First-principles data

Within r²SCAN, a silver substitutional on platinum (Ag_Pt) (site 1 of 2) in YRh2Pt (C2/m) (on 1 of 9 sublattice sites) is found to have a substitutional energy of 1.75 eV.
Within SevenNet-0 (machine-learned potential), a gold substitutional on rhodium (Au_Rh) (next to 2 Cu, 6 Mg and 6 Rh) in Mg5Rh6Cu (C2/m) (on 1 of 12 sublattice sites) is found to have a substitutional energy of -0.57 eV.
Within GGA-PBEsol, V substituting for Sn in BaCu2SnSe4 (Ama2) (1 in 4) is found to have a substitutional energy of -0.18 eV.
Ga substituting for Si in Y3FeAl3Si2 (P-62m) (1 in 6) was studied in r²SCAN, where its substitutional energy equals 0.40 eV.